Calculated properties

crystal & symmetry & case & theory & remark & theoretical largest gap near E$_{F}$ [eV] & theoretical HOMO-LUMO gap [eV] \\
\hline
Ge$_{3}$Si$_{11}$ & Cm, No. 8 & - & DFT (LDA) & doubtful: the k-points may have missed a band edge, or a crossing of bands & 0.554 & 0.554 \\
HfSnO$_{4}$ & I4$_{1}$/amd, No. 141 & $\mathrm{Sb_{Hf}}$, 1-in-4 replacement & PW91+U & - & 0.647 & 0.000 \\